DFT results

| Crystal | Space group | Case | Theory | Remark | Surface energy σ [J m⁻²] | measured |
|---|---|---|---|---|---|---|
| Sr16Bi8AuSc7O48 | P-1, #2 | (001) slab | r2SCAN | may be polar | 1.14 | - |
| Zn2SnSiN4 | Pna21, #33 | (010) slab | r2SCAN+rVV10 | - | 1.84 | - |
| Ni8Zn3Si13 | F-43m, #216 | (210) slab, nonmagnetic calculation | r2SCAN | - | 1.74 | - |
| tantalum oxide triiodide (TaOI3) | P21/m, #11 | (40-1) slab | r2SCAN+rVV10 | - | 0.12 | - |
| Bi12AuTa3O28 | P1, #1 | (001) slab | r2SCAN | - | 0.58 | - |
| CsTaWN4 | P-3, #147 | (0001) slab | r2SCAN+rVV10 | - | 0.30 | - |
| Ca9W2O9 | P4/nmm, #129 | (113) slab | r2SCAN | - | 1.14 | - |
| Sc2TaRe3 | R-3m, #166 | (01-12) slab | r2SCAN | - | 2.80 | - |
| CoGeAs | P21/c, #14 | (010) slab | r2SCAN | - | 1.12 | - |
| LaGeSe | P4/nmm, #129 | (001) slab | r2SCAN | - | 0.34 | - |
| Li20Sr10GeSi8O36(O2)2 | P1, #1 | (110) slab | r2SCAN | - | 1.00 | - |
| lithium strontium hexafluoroaluminate (LiSAF) | - | (10-11) slab | r2SCAN | - | 0.67 | - |
| niccolite (nickel monoarsenide) | - | (10-12) slab, nonmagnetic calculation | r2SCAN | - | 0.98 | - |
| Na2AuAs | Cmcm, #63 | (310) slab | r2SCAN | - | 0.58 | - |
| Er2Pt9Ga3 | Cmcm, #63 | (100) slab | r2SCAN | - | 1.60 | - |
| silicon(IV) oxide (SiO2) | P212121, #19 | (013) slab | r2SCAN | - | 2.04 | SiO2 (amorphous, fused silica): mean surface energy 0.3 J/m² (approximate, solid-vapour) |
| Ba2SrMgTa2O9 | P3m1, #156 | (01-12) slab | r2SCAN | may be polar | 1.65 | - |
| Rb2SrF4 | Pbam, #55 | (101) slab | r2SCAN+rVV10 | - | 0.47 | - |
| BePtBr6 | P-1 | (1-10) surface | r2SCAN | - | 0.04 | - |
| LaIrO3 | Pnma | (011) surface | r2SCAN | may be polar | 1.57 | - |
| Rh2IrS4 | C2/m, #12 | (100) slab | r2SCAN+rVV10 | - | 1.01 | - |
| dihafnium nitride (Hf2N) | Pnnm, #58 | (211) slab | r2SCAN | - | 2.40 | - |
| NaLiSb2Se4 | Imma, #74 | (112) slab | r2SCAN+rVV10 | - | 0.39 | - |
| Ge2MoO6 | P21/c, #14 | (011) slab | r2SCAN+U | - | 1.15 | - |